With DFT-PBEsol, we obtain for Y2CrCo2Al [C2/m] an enthalpy of formation of -0.12 eV atom⁻¹.

With DFT-HSE06, we obtain for the (001) surface of RuInO4 [P2/c] (10.4 Å film) (remark: not the ground state) an IP of 6.73 eV.

Calculations on cadmium incorporated on the indium sublattice (next to 3 As and 1 P) in ordered In$_{0.4}$Ga$_{0.6}$P$_{0.2}$As$_{0.8}$ [Cm] (substituted fraction x = 1/6) with DFT-r2SCAN yield a lattice parameter along the a axis of 13.66 angstrom, a b lattice parameter of 4.065 angstrom, a c lattice constant of 10.03 angstrom, an average distance from the dopant site to its 4 nearest neighbors of 2.592 angstrom and a volume change per atom of -0.299 %.

With DFT-r2SCAN, we obtain for Co$_{5}$Rh$_{2}$ [R$\bar{3}$m] a theoretical VBM–CBM gap of 0.00 eV.

With DFT-r2SCAN, we obtain for vanadium incorporated on the tantalum sublattice in Mo$_{3}$W$_{2}$Ta [P4/mmm] (substituted fraction x = 1/4) a lattice parameter along the a axis of 3.164 angstrom, a c lattice constant of 9.515 angstrom, an average distance from the dopant site to its 8 nearest neighbors of 2.743 angstrom and a volume change per atom of -1.100 %.

Calculations on TiScP(101) surface [P4/nmm] (slab thickness = 13.1 Å) with DFT-PBEsol yield a DOS within ~0.2 eV of E$_{F}$ of 1.120 states/eV per atom.

With r2SCAN+SOC, we obtain for a neutral zirconium interstitial in dizirconium carbide [P$\bar{3}$m1] (cell size N$_{atoms}$ = 27) a DOS within ~0.4 eV of E$_{F}$ of 0.792 states/eV per atom.

Calculations on oxygen incorporated on the fluorine sublattice (site 6 of 6) in a sheet of V$_{2}$CuF$_{12}$ (2.08% O doping) with HISS (remark: doubtful) yield an E$_{vac}$ − E$_{CBM}$ of 7.96 eV.

With PET-OMAD-S (machine-learned potential), we obtain for a neutral silicon vacancy defect (next to 1 Ge and 3 Sn) in Sn$_{3}$Ge$_{4}$Si$_{5}$ [Cm] (24 atoms per supercell, pure elements as reference) a formation energy E$_{f}$ of 1.12 eV.

Calculations on selenium incorporated on the sulfur sublattice in InSbS [C2/m] (substituted fraction x = 1/12) with B1WC yield a theoretical widest gap in the density of states around E$_{F}$ of 1.685 eV and a theoretical energy gap between occupied and unoccupied states of 1.685 eV.

With DFT-PBEsol, we obtain for ordered CdS$_{0.2}$Se$_{0.4}$Te$_{0.4}$(010) surface [Cm] (slab thickness = 6.6 Å) a surface energy σ of 0.33 J/m².

With optB86b-vdW, we obtain for the (100) surface of IrGeP [Pmn21] (10.1 Å film) a workfunction of 4.94 eV.

With DFT-HSE06, we obtain for CsNa2H3 [Immm] a theoretical widest gap in the density of states around E$_{F}$ of 3.880 eV and a theoretical energy gap between occupied and unoccupied states of 3.880 eV.

With DFT-HSE06, we obtain for antimony incorporated on the germanium sublattice (site 5 of 5) in SnGe$_{5}$ [P2$_{1}$] (substituted fraction x = 1/20) a theoretical widest gap in the density of states around E$_{F}$ of 0.486 eV and a theoretical energy gap between occupied and unoccupied states of 0.000 eV.

With mBJ, we obtain for iron incorporated on the tin sublattice in ordered ZnSn$_{0.5}$Si$_{0.5}$N$_{2}$ [I$\bar{4}$] (substituted fraction x = 1/5) a net spin magnetisation per cell of 4 Bohr magnetons and a maximum site-projected spin moment of 3.403 Bohr magnetons.

Calculations on a neutral Au vacancy (site 3 of 5) in Au14AgAl [P4/mmm] (32-atom cell) with DFT-r2SCAN yield an average outward displacement of the defect's nearest neighbors of -0.052 angstrom and a largest host-atom relaxation distance of 0.099 angstrom.